AlP (F-43m) with Be on 1.56% of the Al sites (3.8×10²⁰ cm⁻³) (periodic array of neutral dopants, at the undoped r2SCAN lattice, no spin-orbit coupling) was studied in HSE06 on r2SCAN geometries (remark: not checked against measurements), where its VBM shift upon doping, with host-core alignment equals 0.075 eV, its retained spectral weight at the valence band maximum (VBM) equals 95 %, its Be contribution to the valence band maximum equals 0.8 %, its ΔE_C on doping (host-core aligned) equals 0.039 eV, its Bloch character retained by the conduction band edge equals 100 % and its beryllium character of the conduction band edge equals 0.4 %. P6_3mc GaN with a substitutional Hf_Ga concentration of 6.1×10²⁰ cm⁻³ (1.39% of Ga sites) (neutral dopants arranged periodically, fixed undoped r2SCAN cell, without spin-orbit interaction) was studied in DFT-r2SCAN (remark: not checked against measurements), where its VBM shift upon doping, with host-core alignment equals -0.047 eV, its retained spectral weight at the valence band maximum (VBM) equals 97 %, its Hf contribution to the valence band maximum equals 0.2 %, its ΔE_C on doping (host-core aligned) equals -0.012 eV, its Bloch character retained by the conduction band edge equals 99 % and its hafnium character of the conduction band edge equals 0.4 %.